1. SiO2(101) (α-cristobalite, 4.9 single silanols/nm²), band of the Sn-O stretch of OH bonded to Sn (one mode per cell) at the reacting site after the step Sn-O-H* + HfCl4 → Sn-O-HfCl3* + HCl (earlier: SnCl4 binds at O-H and loses Cl as HCl, then H2O replaces the grafted group's Cl with OH, releasing HCl (three times)), slab model with a cell area of 1.6 nm²: rev-vdW-DF2 (remark: such values missed their lab check in r2SCAN+rVV10; the product may have lower forms) harmonic frequency 566 1/cm
2. bare (-111) surface of monoclinic HfO2, Cl atom (in ClOS; bonded to S, and to Hf of the surface) of reacted SOCl2 (split into ClOS (on Hf and O) and Cl (on Hf)), 0.76 nm⁻² coverage: r²SCAN ΔSCF on r²SCAN+rVV10 geometries (remark: its lab check passed, but had no case like this; other products may be lower) EB(Cl 2p3/2) (adsorbate-free surface E_vac = 0, calibrated to one experimental line) 204.12 eV
3. MgZnSe2 (P-4m2), C on Mg's site, an ordered alloy: r²SCAN+rVV10 Bader charge of the C atom in charge state +2 -0.40 e, Bader charge of the C atom in charge state +1 -0.43 e, Bader charge of the C atom in charge state 0 -1.01 e, Bader charge of the C atom in charge state -1 -0.97 e
4. InGaZnO4 (P2/m), Tc on Ga's site, Ga and Zn ordered in rows, charge 0, spin 2, about Cs symmetry, nucleus: In with 6 O at 2.14 to 2.22 Å, 3.64 Å from the atom with the most spin, mean of 2 alike: DD-PBE0 on HSE06 geometries (remark: the isotropic part lacks core polarization) isotropic part of the ¹¹⁵In hyperfine interaction 19.8 MHz, b(¹¹⁵In) (A∥ = a + 2b) 1.02 MHz
5. IrAl (Pm-3m), Sc migration by the vacancy mechanism, on Al's site, paired with a vacancy of Al: optB86b-vdW on r²SCAN geometries (remark: not checked against measurements) Eb(solute–vacancy), with Eb > 0 for attraction 0.00 eV
6. otherwise H-terminated Si(001)-(2×1), reaction Sb(CH3)3(g) → Sb(CH3)2* + CH3* (dissociative adsorption) at the two atoms of one dimer (bare Si and bare Si), computational cell spanning 2.36 nm^2: transition-state theory on HSE06-D3(BJ)//r²SCAN+rVV10 with a ωB97M-V cluster correction (remark: r2SCAN+rVV10 missed its lab check on barriers) base-10 log of the elementary-step rate constant, in s⁻¹, from the adsorbed initial state at 1000 °C 6.7
7. SiH2Cl adsorbed on Si-terminated MnP-type RhSi(011) (axes b < a < c) precovered with 4.4 PF3 per nm², periodic surface cell of 1.58 square nanometres: rev-vdW-DF2 (remark: this method missed its lab check on clean surfaces; an adsorbed state may be short-lived) coverage-induced change in adsorption energy from the clean surface (positive if weaker) 0.89 eV
8. bare ZnO(10-10) in the wurtzite structure, ordered monolayer of the phosphonic acid C11H25O4P (R-PO(OH)2 → RPO3H* + H*, R = 11-hydroxyundecyl, H* on a surface anion), 3.98 × 10¹⁴ molecules/cm², 2 per cell: rev-vdW-DF2 (remark: a proton has passed between the heads, so the equation gives their average form) number of gauche defects in the chains 0 per cell, mean number of surface anchoring bonds 1.5 per molecule, mean bonding distance between oxygen in the molecule and zinc in the surface 1.94 angstrom
9. a-Ga2O3, O atom (bonded to 3 Ga; 3.64 Å from the defect) at interstitial H (charge -1; as H on metal; nearest metals Ga at 1.6 Å, Ga at 2.8 Å, Ga at 2.9 Å, Ga at 3.0 Å and Ga at 3.2 Å): LAK on r²SCAN geometries (remark: such values missed their lab check; a learned potential made the glass; usually not the lowest form at this charge) ¹⁷O quadrupole coupling C_Q (eQV_zz/h) 5.95 MHz
10. alpha-Al2O3 (R-3c), P_i: DD-RSH-CAM (remark: a lower state may be missing; this method missed its lab check on levels) relaxation energy for electron capture in charge state +4 2.14 eV, mean phonon energy of the q → q − 1 electron-capture transition with q = +4 98 meV, Huang–Rhys factor (lower bound) for electron capture in the +4 charge state 21.9, classical barrier height Eb for radiationless electron capture at defect charge +4 2.32 eV, peak photon energy emitted if electron capture by the +4 charge state is radiative 4.46 eV
11. pristine molybdenum (110) substrate, Si atom (in C8H20N2Si; bonded to H and 2 N, and to 2 Mo of the surface) of reacted SiH2(NEt2)2 (split into C8H21N2Si (on Mo) and H (on Mo)), 0.65 nm⁻² coverage: PBEsol ΔSCF on r²SCAN+rVV10 geometries (remark: not checked against measurements; other products may be lower) core-level Si 2p3/2 binding-energy shift (relative to Si bonded to 2 H and 2 N in gaseous SiH2(NEt2)2, after adding the adsorbate-free surface's work function) -0.76 eV
12. amorphous mixed oxide of indium, gallium and zinc in the atomic proportions 10:1:1, O atom (bonded to 3 In; 3.21 Å from the defect) at interstitial H (charge -1; as H on metal; nearest metals Zn at 1.8 Å, In at 1.9 Å, In at 2.9 Å, In at 3.3 Å and In at 3.4 Å): DFT (r2SCAN) (remark: not checked against measurements; a learned potential made the glass; the structure isn't a minimum in HSE06; usually not the lowest form at this charge; without the cell's charged background, about 0.2 eV higher per unit of positive charge; with the core hole its sign may differ) initial-state O 1s core-level binding energy shift relative to the O average in the defect-free film -0.28 eV, initial-state O 1s core-level shift (CLS) from the same atom's binding energy in the pristine structure -0.06 eV
13. reaction SiH3Cl* → SiH2Cl* + H* on Si-terminated CoSi2(111) precovered with 2.7 Me-amd per nm², 1.49 nm² cell, Me-amd: N,N'-dimethylacetamidinate: harmonic transition-state theory on optB88-vdW//rev-vdW-DF2 (remark: the same calculation in rev-vdW-DF2 missed its lab check on clean surfaces' barriers; the layer has a lower arrangement that the search missed; any barrier to entering the layer is left out; DFT didn't follow the whole path) log10 of the probability of reaction per impinging gas molecule at 300 °C, provided the layer does not block it -0.5
14. bare AlN(10-10), Hf atom (bonded to 4 N, and to 2 N of the surface) of intact adsorbed Hf(NEtMe)4, coverage 0.59 per nm²: PBEsol ΔSCF on r²SCAN+rVV10 geometries (remark: not checked against measurements; partly dissociated, with a bond stretched by over 18%; at best metastable, as a reacted form is lower; less sure for a transition metal in a compound) hafnium 4f7/2 photoemission binding-energy shift ΔEb, referenced to Hf bound to 4 N in tetrakis(ethylmethylamino)hafnium gas 1.45 eV
15. a-GaZnO (Ga:Zn = 1:5), O atom (bonded to 3 Zn; to 4 Zn without the defect; 1.69 Å from the defect) at interstitial H (charge +1; as a hydroxyl; nearest metals Zn at 2.5 Å, Zn at 2.6 Å, Zn at 2.6 Å, Zn at 2.7 Å and Zn at 2.7 Å): LAK on r²SCAN geometries (remark: such values missed their lab check; a learned potential made the glass; includes a lasting rearrangement of the glass) ¹⁷O quadrupole coupling C_Q (eQV_zz/h) -2.77 MHz
16. amorphous In-Ga-Zn oxide (In:Ga:Zn = 2:1:2), O atom (bonded to 1 Ga and 3 Zn; 2.49 Å from the defect) at interstitial H (charge -1; as H on metal; nearest metals In at 1.8 Å, In at 2.2 Å, Ga at 2.7 Å, Zn at 2.8 Å and Ga at 2.9 Å): LAK on r²SCAN geometries (remark: such values missed their lab check; a learned potential made the glass; usually not the lowest form at this charge; the sign means little, as η is near 1) ¹⁷O quadrupole coupling C_Q (eQV_zz/h) 3.19 MHz
17. C interstitial near the Al2O3/4H-SiC(0001) interface, 1.7 Å into the 4H-SiC from interface 2, the C face, (000-1), of 4H-SiC against Al2O3, bonded to 2 C at charge +2, bonded to 2 C + 1 Si at charge -2: hybrid DFT (HSE06) (remark: one site in one model; includes a wider rearrangement of the stack; the defect moves or rebonds away from this site; not converged with the cell's size; this method missed its lab check) defect effective U parameter centered on charge state +1 -0.52 eV, defect effective U parameter centered on charge state 0 0.81 eV, defect effective U parameter centered on charge state -1 1.00 eV
18. reaction Si3H8* → SiH3SiHSiH3* + H* on Si-terminated tetragonal MoSi2(112) precovered with 1.8 C6H6 per nm², periodic surface cell of 1.65 square nanometres: harmonic transition-state theory on RPBE//rev-vdW-DF2 (remark: the reactant is unbound in this method, so this means little) log10 of the forward rate constant in s⁻¹ at 200 °C 1.7, log10 of the forward rate constant in s⁻¹ at 300 °C 3.4, log10 of the forward rate constant in s⁻¹ at 400 °C 4.5
19. surface reaction SiF3* → SiF2* + F* over ZrSi2(021), Si-terminated, axes c < a < b: harmonic transition-state theory on RPBE//rev-vdW-DF2 (remark: the barrier may be too low, as DFT didn't follow the whole path) log10 of the forward rate constant in s⁻¹ at 200 °C 1.8, log10 of the forward rate constant in s⁻¹ at 300 °C 3.7, log10 of the forward rate constant in s⁻¹ at 400 °C 5.1, 300 °C reverse rate constant per site at unit coverages, log10(k/s⁻¹) 3.9
20. SiC (P6_3mc), interstitial Si at the core of the basal 90° Shockley partial dislocation with Si core atoms, 4H polytype, Burgers vector 1/3⟨1-100⟩, line along ⟨11-20⟩, glide plane (0001), core structure: glide set, with the single-period reconstruction, one defect per 12.3 Å of line: HSE06 on r²SCAN geometries (remark: not checked against measurements) ε(+2/0) − E_VBM in the bulk 2.17 eV
21. amorphous In-Ga oxide (In:Ga = 1:2), O atom (bonded to 1 In and 2 Ga; 3.44 Å from the defect) at interstitial H (charge -1; as H on metal; nearest metals Ga at 1.7 Å, In at 1.9 Å, In at 2.4 Å, Ga at 2.9 Å and Ga at 3.4 Å): DFT (r2SCAN) (remark: such values missed their lab check; a learned potential made the glass; usually not the lowest form at this charge) ¹⁷O quadrupole coupling C_Q (eQV_zz/h) 4.95 MHz, electric-field-gradient (EFG) asymmetry η 0.49
22. amorphous mixed oxide of indium, gallium and zinc in the atomic proportions 1:2:1, O atom (bonded to 2 Ga and 1 Zn; 3.67 Å from the defect) at an O vacancy with one H 3.9 Å away (charge -1; as H on metal; the missing O was bonded to 1 In, 2 Ga and 1 Zn; the metals nearest to the vacant site are Ga at 1.8 Å, In at 2.0 Å, In at 2.2 Å, Zn at 2.5 Å and In at 3.2 Å): LAK on r²SCAN geometries (remark: such values missed their lab check; a learned potential made the glass; the structure isn't a minimum in HSE06; metals trap two of the electrons, and in HSE06 such forms are almost never as stable as charge +1) ¹⁷O quadrupole coupling C_Q (eQV_zz/h) 4.44 MHz
23. Ru diffusion along the coincidence interface of Cu(111) with two sheets of graphene, matched at 12:13 surface cells, rotated by 16.1°, graphene strained by -1.5% and -1.5%: RPBE+D4 (remark: the same calculation in r2SCAN missed its lab check; an idealized interface; its electronic state is unsure; its dispersion energy is unsure) minimum activation energy over directions, referenced to bulk diffusion -0.61 eV, lowest grain-boundary diffusion activation energy relative to bulk, including the segregation energy -0.49 eV
24. ordered Hf0.5Zr0.5O2 (Pc), Ga_Hf-Y_Hf associate, polar orthorhombic phase, Hf and Zr in alternate (001) planes, charge -1, spin 1/2, about C1 symmetry, nucleus: Ga with 6 O at 1.95 to 2.10 Å, part of the defect, 1.95 Å from the atom with the most spin: PBEsol on HSE06 geometries (remark: a lower, rearranged state exists; the isotropic part lacks core polarization) gallium-69 contact hyperfine constant -85.3 MHz, b(⁶⁹Ga) (axial hf term, A∥ = a + 2b) -0.24 MHz
25. Ge, P_Ge-V_Ge associate, lowest-energy configuration for each charge state: DFT (r2SCAN) lowest principal value of the elastic dipole tensor for q = -2, EF = E_VBM (positive = expansive) -16.0 eV, intermediate principal component of the defect elastic dipole in charge state -2, Fermi energy at the valence-band maximum, positive for a defect that expands the host -7.8 eV, maximum principal elastic dipole, charge -2, EF − E_VBM = 0 (positive for expansion) -3.3 eV
26. cubic Y2O3 (Ia-3), Al on Y's site next to Hf on Y's site, charge 0, spin 1/2, on the Y site with 6 O at a mean 2.28 Å and the Y site with 6 O at a mean 2.28 Å, about C1 symmetry, nucleus: Hf with 6 O at 2.00 to 2.20 Å, part of the defect, 5.19 Å from the atom with the most spin: DD-PBE0 on HSE06 geometries (remark: hardly checked against measurements for such a metal; the isotropic part lacks core polarization) isotropic hyperfine coupling constant of ¹⁷⁷Hf 13.0 MHz, dipolar ¹⁷⁷Hf hyperfine coupling constant T (A∥ = a_iso + 2T) 0.19 MHz
27. one Ca atom on a free-standing trigonal-prismatic (1H) MoSe2 monolayer with two adjacent Se top-bottom pairs missing: HSE06+rVV10 on r²SCAN+rVV10 geometries (remark: not checked against measurements; assumes that the spin changes freely; leaving the opening costs more) energy barrier for passing through the monolayer from the landing site 0.98 eV
28. gas-phase reaction Al(CH3)3 + Si(OH)3(Si(OH)3) → Al(Si(OH)3)(CH3)2 + Si(OH)3(CH3), second reactant: a molecular model of an oxygen vacancy, which is an Si-Si bond; surface modeled: silica: transition-state theory with Eckart tunneling on ωB97M-V//ωB97X-D3(BJ) (remark: not checked against measurements; the pair has a much lower bound form, so the molecule may stay on the site instead; another of the model's groups binds in the highest saddle, which may lie too low) log10 k_HPL at 100 °C (k in cm³/molecule/s) -21.5, log10 k_HPL at 200 °C (k in cm³/molecule/s) -20.6, log10 k_HPL at 300 °C (k in cm³/molecule/s) -20.0, log10 k_HPL at 400 °C (k in cm³/molecule/s) -19.5
29. interstitial O near the interface of amorphous Al2O3 on amorphous InGa3Zn2O8, 0.2 Å into the amorphous Al2O3 from interface 1, bonded to 1 Ga + 1 O at charge +1, bonded to 2 Ga + 1 Zn at charge -2: hybrid DFT (HSE06) (remark: one site in one model; this method missed its lab check) (+1/0) charge transition level above the a-InGa3Zn2O8 VBM 1.75 eV, (+1/0) charge transition level below the CBM of amorphous InGa3Zn2O8 1.12 eV, (+1/0) charge transition level above the a-Al2O3 VBM 1.48 eV, (+1/0) charge transition level below the CBM of amorphous Al2O3 3.96 eV
30. rock-salt MgO with 2 B on Mg sites and 2 N on O sites in a 16-formula-unit supercell, lowest arrangement found, stress-free, space group Cc, pseudocubic axes a ≤ b ≤ c: DFT (LDA) (remark: the same calculation in r2SCAN+rVV10 missed its lab check; the rock-salt cell is probably only metastable) soft phonon frequency for polarization along a 388 1/cm, ω_soft (E ∥ b) 418 1/cm, c-axis soft-mode frequency 189 1/cm, proportion of the ionic dielectric response along a arising from the soft phonon 0.18, fraction of the b-axis ionic permittivity due to the soft mode 0.15, soft-mode fraction of the ionic dielectric constant along c 0.18
31. zinc blende ZnO with Ga on 8.33% of the cation sites and compensating vacancies on 4.17% of the cation sites, stress-free, one quasi-random Zn42Ga4O48 cell: DFT (PBEsol) (remark: not checked against measurements) energy relative to the wurtzite-type (B4) structure 17.6 meV per formula unit
32. Ni2Al3 (P-3m1), Si on Al's site, the lowest of the inequivalent sites, rich limits set by the pure elements or spontaneous vacancies, ignoring other compounds: RPBE on r²SCAN geometries (remark: not checked against measurements) heat of solution of bulk silicon at the Ni-rich limit -0.88 eV, heat of solution of bulk silicon at the Al-rich limit 0.12 eV